At the DFT-LDA level, CeCsO$_2$ [No. 123] shows a magnetic moment per atom of 0.06 μB per atom.